formula	case	functional	remark	result
In at an Ti site in a-TiSi	arithmetic mean over sites	PBEsol on r2SCAN geometries	not checked against measurements; a learned potential made the glass; some hops differ from the host atom's; sites were chosen for an easy hop of the host's atom	impurity–vacancy binding energy with a neighboring V_Ti (positive values mean attraction) 0.23 eV
Ag on Ti's site in amorphous TiSi	mean over sites	RPBE on r2SCAN geometries	not checked against measurements; a learned potential made the glass; some hops differ from the host atom's; only 2 sites gave a value; sites were chosen for an easy hop of the host's atom	impurity–vacancy binding energy with a neighboring V_Ti (positive values mean attraction) 0.23 eV
B at an Ti site in a-Ru<sub>50</sub>Ti<sub>50</sub>	arithmetic mean over sites	r2SCAN meta-GGA	not checked against measurements; a learned potential made the glass; only 1 site gave a value; sites were chosen for an easy hop of the host's atom	impurity–vacancy binding energy with a neighboring V_Ti (positive values mean attraction) 0.62 eV; vacancy exchange barrier with a neighboring Ti vacancy 0.30 eV
Ga at an Ti site in a-TiB<sub>2</sub>	arithmetic mean over sites	RPBE on r2SCAN geometries	not checked against measurements; a learned potential made the glass; some hops differ from the host atom's; sites were chosen for an easy hop of the host's atom	impurity–vacancy binding energy with a neighboring V_Ti (positive values mean attraction) 0.23 eV
Be at an Ti site in a-Ru<sub>50</sub>Ti<sub>50</sub>	arithmetic mean over sites	r2SCAN meta-GGA	not checked against measurements; a learned potential made the glass; only 1 site gave a value; sites were chosen for an easy hop of the host's atom	impurity–vacancy binding energy with a neighboring V_Ti (positive values mean attraction) 0.24 eV; vacancy exchange barrier with a neighboring Ti vacancy 0.96 eV
Li at an Ti site in a-Ru<sub>50</sub>Ti<sub>50</sub>	arithmetic mean over sites	RPBE on r2SCAN geometries	not checked against measurements; a learned potential made the glass; only 1 site gave a value; sites were chosen for an easy hop of the host's atom	impurity–vacancy binding energy with a neighboring V_Ti (positive values mean attraction) -0.08 eV; vacancy exchange barrier with a neighboring Ti vacancy 0.54 eV